* TaW3Mo4 in Immm, (010) surface, 4.5 Å film: PET-MAD-S 1.6 (machine-learned potential) surface energy 3.06 J/m²